DFT results

Within r²SCAN ΔSCF on r²SCAN+rVV10 geometries, a surface N atom (bonded to 4 Si; 1.9 Å below the surface's top heavy atom; one of 3 alike) of beta-Si₃N₄ (10-10) (clean surface) (remark: its lab check passed, but had no case like this) is found to have a core-level N 1s binding energy (from the vacuum level, calibrated to one measured line) of 404.13 eV.